compound & case & theory & remark & activation energy of the lowest-barrier elementary jump [eV] \\
\hline
added Ga atom in a-Ru$_{46}$W$_{28}$N$_{26}$ & seeded in the largest open-volume sites and relaxed, site-averaged & RPBE on r²SCAN geometries & the same calculation in r2SCAN missed its lab check; a learned potential made the glass; the glass settled further at some sites; single hops understate the barrier to diffusion & 1.21 \\